Calculations on the (10-1) surface plane of GaBa2GeN [P2_1/m] (top layer Ge, then Ba) with r2SCAN+rVV10 yield a surface relaxation Δz of the outer Ge atoms (relative to the slab center, outward positive) of -0.29 angstrom.
Calculations on diffusion of the Si_Al-Vac_Al complex in corundum Al2O3 (charge state -2) with RPA+ on r2SCAN's orbitals (remark: this method missed its lab check) yield an Em in the (0 0 1) plane of 2.47 eV.
Calculations on the (011) surface plane of Al2Ba3Ge2 [Immm] (top layer half a plane of Ba, then Ba and Ge) with r2SCAN yield a surface relaxation Δz of the outer Ba atoms (relative to the slab center, outward positive) of -0.20 angstrom.
Calculations on the beryllium-zinc pair (Be_Ga–Zn_Ga) in beta-Ga2O3 with HSE06 (remark: the host may rearrange around Be_Ga–Zn_Ga(+2); shallow levels aren't counted) yield a highest charge state in which the defect is stable of 2 e.
With r2SCAN, we obtain for the (332) surface plane of CaZrAs2O8 [I-4m2] (top layer O, then O and 2 O, from the bulk band edges) an ionisation energy of 7.46 eV.
With r2SCAN, we obtain for the (10-13) surface plane of TaInS2 [P-6m2] (top layer Ta, then InS2 and, on the other side, top layer InS2, then Ta) an average surface energy of 0.73 J/m2 and a mean tensile surface stress averaged over in-plane directions of -0.1 N/m.
With r2SCAN+rVV10 with HSE06 band edges, we obtain for antisite selenium on the indium sublattice in In2Se2S [I4_1md] (remark: further charges may be stable) an emission FWHM at 300 K for electron capture in charge state 0 of 0.48 eV.
Calculations on a fluorine-for-oxygen substitution in Ba(ClO3)2·H2O [C2/c] (site 4e at 0 0.8 0.25) with r2SCAN with HSE06 band edges (remark: further charges may be stable) yield a (0/+1) level relative to the valence band maximum of 2.80 eV, a (0/+1) level's depth below the conduction band minimum of 4.30 eV, a (-1/0) level relative to the valence band maximum of 3.68 eV and a (-1/0) level's depth below the conduction band minimum of 3.42 eV.
Calculations on the (001) surface plane of La2CaSe4 [I-42d] (top layer half a plane of La, then 2 Se, from the bulk band edges) with r2SCAN+rVV10 yield an ionisation energy of 4.78 eV.
Calculations on RhGe2Te2Se2 [C2/m] with r2SCAN+rVV10 yield a stacking period per layer in the parent crystal of 7.77 angstrom and a min. interlayer contact length of 3.38 angstrom.
Calculations on a niobium-for-titanium substitution in Ti3Sr2O8 [C2/m] (site 4h at 0 0.27 0.5) with r2SCAN with HSE06 band edges (remark: further charges may be stable) yield a (0/+1) level relative to the valence band maximum of 3.66 eV and a (0/+1) level's depth below the conduction band minimum of 0.84 eV.
With r2SCAN+rVV10, we obtain for the (110) surface plane of PtBiTe [P2_13] (top layer half a plane of Te, then BiPt2Te) an average surface stress (fxx + fyy)/2 (positive in tension) of 1.8 N/m.
With r2SCAN, we obtain for the (0001) surface plane of AlZnEr [P6_3/mmc] (top layer ZnAl, then Er and, on the other side, top layer Er, then ZnAl) an average surface energy of 1.39 J/m2 and a mean tensile surface stress averaged over in-plane directions of 0.5 N/m.
With r2SCAN+U, we obtain for the (100) surface of Co2SiO4 [Pnma] (ending in Co over 2 O) a surface energy per unit area of 0.93 J/m2.
Calculations on the (001) surface plane of RhMg4La [Pmma] (top layer Mg, then 2 Mg) with r2SCAN yield an electron work function of 3.49 eV.
Calculations on the (010) surface plane of Na2IrO6H6 [P-1] (top layer H, then O, from the bulk band edges) with r2SCAN+rVV10 yield a CBM depth below vacuum of 3.15 eV.
With r2SCAN with HSE06 band edges, we obtain for F on S's site in Cu2CdSnS4 [Pmn21] (site 2a at 0 0.32 0.9, in the growth that favours it most) an energy of formation for net charge +1 with the electron chemical potential at the VBM of 0.47 eV and an energy of formation for net charge -1 with the electron chemical potential at the VBM of 2.33 eV.
With r2SCAN+rVV10 with HSE06 band edges, we obtain for a selenium-for-sulfur substitution in Al4P6S18 [C2] (site 4c at 0.08 0.18 0.23, in the growth that favours it most) (remark: further charges may be stable) an energy of formation for net charge 0 with the electron chemical potential at the VBM of 0.02 eV.
Calculations on the (100) surface plane of ordered Mg0.75Hg0.25Se [P-43m] (top layer Hg (out of MgHg), then 2 Se, from the bulk band edges) with HSE06 yield a CBM depth below vacuum of 4.20 eV.
Calculations on Te on Bi's site in Bi6TeO12 [R-3] with DD-RSH-CAM yield a (-1/+1) level relative to the valence band maximum of 2.73 eV and a (-1/+1) level's depth below the conduction band minimum of 1.40 eV.
With r2SCAN+rVV10, we obtain for a neutral germanium vacancy defect in antiperovskite Sr3GeO [Pnma] (Ge-rich) a defect formation energy without geometry optimisation of 3.94 eV and a net magnetic moment change Δμ of 0.0 μ_B.
With r2SCAN+rVV10 with HSE06 band edges, we obtain for a dysprosium-for-cadmium substitution in ordered Mg0.5Cd0.5Se [R3m] (in the growth that favours it most) an energy of formation for net charge +1 with the electron chemical potential at the VBM of -0.49 eV, an energy of formation for net charge 0 with the electron chemical potential at the VBM of 1.78 eV and an energy of formation for net charge -1 with the electron chemical potential at the VBM of 4.83 eV.
With r2SCAN, we obtain for the (100) surface plane of MgBi2S4 [C2/m] (top layer Bi, then S, from the bulk band edges) a CBM depth below vacuum of 2.41 eV.
With HSE06, we obtain for migration of the ruthenium interstitial in 4H-SiC [P6_3mc] (charge state +2) an Em in the (0 0 1) plane of 3.45 eV.
Calculations on the (112) surface plane of SnPt5Si [P4/mmm] (top layer 2 Pt, then PtSnSi) with r2SCAN yield a surface relaxation Δz of the outer Pt atoms (relative to the slab center, outward positive) of -0.13 angstrom.
Calculations on the (110) surface plane of ScLaF6 [Fm-3m] (top layer 2 F, then LaScF2) with r2SCAN yield an offset of occupied surface levels above the VB edge of 2.69 eV, an E_CBM − ESS (lowest unoccupied surface state) of 0.72 eV and an average surface stress (fxx + fyy)/2 (positive in tension) of 0.1 N/m.
Calculations on the boron-vacancy pair (B_Ge–Vac_Ge) in Ge with HSE06 yield a total magnetic moment in charge state 0 of 1 μ_B, a total magnetic moment in charge state -2 of 1 μ_B and a total magnetic moment in charge state -3 of 0 μ_B.
With r2SCAN, we obtain for an isolated Cu solute atom in Al3Hf3N [Fd-3m] (remark: it replaces Al) a ΔH_sol at saturation of -0.42 eV and a volume change of -3.6 Å³ per solute atom.
Calculations on the (11-20) surface plane of Ir3Mg13 [R-3c] (top layer 4 Mg, then 2 Mg) with r2SCAN yield an electron work function of 3.46 eV.
Calculations on the (100) surface plane of Ag2BaTe2 [Pnma] (top layer Ba, then Te) with r2SCAN+rVV10 yield a surface relaxation Δz of the outer Ba atoms (relative to the slab center, outward positive) of -1.06 angstrom.
Calculations on an isolated Ga solute atom in ordered TiGe0.5Si0.5 [P2_1/m] with r2SCAN (remark: it replaces Ge; with a chemical potential of 0.0 eV for the replaced atom) yield a heat of solution with respect to the pure elemental solute of 0.08 eV.
Calculations on interstitial H in Na2PbI4 [Cmmm] with r2SCAN+rVV10 with HSE06 band edges (remark: further charges may be stable) yield a (-1/+1) level relative to the valence band maximum of 1.64 eV and a (-1/+1) level's depth below the conduction band minimum of 1.93 eV.